Simulation summary

- (0001) surface of α-Al2O3, hydroxylated with 15.3 bridging OH per nm², reaction O-InMe2* + H2O → O-InMe(OH)* + CH4 (co-reactant's ligand exchange; following O-H* + InMe3 → O-InMe2* + CH4; the grafted In is bonded to one O and one OH of the surface), 1.37 nm² cell: RPBE//r2SCAN+rVV10 (remark: not checked against measurements) reactant adsorption energy (negative if bound) -0.28 eV, reaction energy from separated reactants to separated products -0.79 eV, overall reaction energy at the most favourable site found (isolated reactants → isolated products) -1.18 eV, ΔE_rxn from separated reactants to products still adsorbed on the surface -0.66 eV, desorption energy of the gaseous byproduct -0.13 eV